TiSnPtS6 in R3, sheet, 2 layers
functional: DFT-LDA
cleavage energy: 0.29 J/m2

Y$_4$CSn$_2$ in I4/mmm, No. 139
functional: SevenNet-l3i5 (machine-learned potential)
VRH shear modulus G: 24.15 GPa
Young's modulus (Voigt–Reuss–Hill average): 64.45 GPa
single-crystal elastic constant C11: 118.1 GPa
single-crystal elastic constant C12: 28.75 GPa
single-crystal elastic constant C13: 38.37 GPa
single-crystal elastic constant C33: 139.7 GPa

BaTiO3 in C2221, Ca substituting for Ti (site 1 of 2), 1 in 6
functional: r²SCAN
a-axis lattice constant: 5.889 Å
unit cell dimension b: 10.04 Å
cell parameter along the c axis: 14.57 Å
mean dopant–neighbour distance over the 6 closest atoms: 2.267 Å
relative change in volume per atom: 7.860 %

Be$_4$CoAl in F$\bar{4}$3m, No. 216, neutral beryllium antisite on the aluminum site (Be$_\text{Al}$), periodic cell with 48 atoms
functional: HSE
calculated max. energy gap near E$_F$: 0.544 eV
calculated highest occupied to lowest unoccupied eigenvalue gap: 0.000 eV

YPt2B2C in I4/mmm
functional: GGA-PBEsol
density of states within about 0.4 eV of the Fermi energy: 0.323 states/eV per atom
VRH shear modulus G: 88.59 GPa
Young's modulus (Voigt–Reuss–Hill average): 234.6 GPa
single-crystal elastic constant C11: 328.0 GPa
single-crystal elastic constant C12: 191.5 GPa
single-crystal elastic constant C13: 144.1 GPa

InGa$_6$P$_7$ in P1, No. 1, neutral phosphorus vacancy defect (Vac$_\text{P}$) (site 3 of 4), pure-element reservoirs, 28-atom supercell
functional: r²SCAN
defect formation enthalpy ΔH$_f$: 3.97 eV

KNa$_2$PO$_3$S in Cm, No. 8, selenium incorporated on the sulfur sublattice (Se$_\text{S}$), 1 of 4 replaced
functional: WC
calculated max. energy gap near E$_F$: 3.749 eV
calculated highest occupied to lowest unoccupied eigenvalue gap: 3.749 eV

Ba$_2$LaNbO$_6$ in C2/m, No. 12, calcium incorporated on the barium sublattice (Ca$_\text{Ba}$), 1 of 6 replaced
functional: HSE
calculated max. energy gap near E$_F$: 4.682 eV
calculated highest occupied to lowest unoccupied eigenvalue gap: 4.682 eV

Nb3In in Pm-3n, W substituting for Nb, 1 in 24
functional: r²SCAN+SOC
remark: doubtful: it includes the strain energy of another functional's geometry
ΔE$_{sub}$: 0.67 eV

AgAlO2 in I-42d, (110) surface, 10.5 Å film
functional: BLYP
calculated direct band gap: 1.280 eV

Zr$_4$IrGa in I422, No. 97, neutral zirconium vacancy defect (Vac$_\text{Zr}$), periodic cell with 24 atoms
functional: r²SCAN
density of states within about 0.4 eV of the Fermi energy: 1.020 states/eV per atom

Pd$_5$Au$_7$, film with its surfaces parallel to the (100) planes, thickness ≈ 13 Å, indexed as {10-12} in the underlying hexagonal cell
functional: HSE
calculated band gap E$_g$: 0.00 eV